## GaAsTe<sub>2</sub> [R-3m, no. 166]
DFT-PBEsol results
electronic density of states near the Fermi level (within about 0.2 eV): 0.196 states/eV per atom
mean Fermi speed: 5.399 10⁵ m/s
Voigt–Reuss–Hill shear modulus: 34.28 GPa
isotropic Young's modulus in the Voigt–Reuss–Hill (VRH) scheme: 83.32 GPa
single-crystal elastic constant C11: 93.97 GPa
single-crystal elastic constant C12: 18.38 GPa

## Ge<sub>2</sub>S<sub>3</sub>Te [P3m1, no. 156]
DFT (LDA) results
electronic density of states near the Fermi level (within about 0.2 eV): 0.366 states/eV per atom

## Mn<sub>7</sub>Ir [I4/mmm, no. 139]
AM05 results
electronic density of states near the Fermi level (within about 0.2 eV): 2.253 states/eV per atom
electron spin polarization in an energy window around E<sub>F</sub>: 10.63 %
largest single-site spin moment (m<sub>max</sub>): 2.825 μB

## Nb<sub>4</sub>Se<sub>3</sub>S [P-6m2, no. 187]
HSE12s+SOC results
remark: doubtful: the average over energy may be far from the value at the Fermi level itself, and can even change the other way
electronic density of states near the Fermi level (within about 0.2 eV): 0.419 states/eV per atom

## BaLa<sub>2</sub>Cu [P4mm, no. 99], at the lattice parameters of BaLa<sub>2</sub>Ag
WC results
electronic density of states near the Fermi level (within about 0.2 eV): 1.239 states/eV per atom
mean Fermi speed: 2.959 10⁵ m/s

## WC [Cmcm, no. 63]
DFT (LDA) results
electronic density of states near the Fermi level (within about 0.2 eV): 0.417 states/eV per atom
mean Fermi speed: 7.176 10⁵ m/s

## PbZnSnTe<sub>3</sub> [Imm2, no. 44], at the lattice parameters of PbCdSnTe<sub>3</sub>
MVS results
electronic density of states near the Fermi level (within about 0.2 eV): 0.099 states/eV per atom

## Y<sub>2</sub>C [P6<sub>3</sub>/mmc, no. 194]
AM05 results
electronic density of states near the Fermi level (within about 0.2 eV): 1.016 states/eV per atom